tetragonal MoSi2 in I4/mmm, (001) cleavage through a layer of substitutional As on Si sites, C11b structure, 2.44 As per nm² or 1 per 4 primitive cells of the plane, charge-neutral cell, cleaved between atomic planes 1.33 Å apart, Si-terminated on both sides / r2SCAN+rVV10 on r2SCAN geometries (remark: not checked against measurements) / change in the relaxed work of separation per As atom (its segregation energy from the crystal to the new surface, negative if it embrittles): -1.61 eV / relative change in the relaxed work of separation (from the pure crystal's): -11.5 % / relaxed work of separation (both faces together): 4.85 J/m²